DFT results

## monoclinic CH7P7O4 (space group Pc, monoclinic), +1% equibiaxial strain in (100)
DFT-LDA results
calculated band gap: 1.13 eV

## tetragonal Sr2VSe4 (space group I4/mmm, tetragonal)
HSE06 hybrid DFT results
calculated band gap: 0.00 eV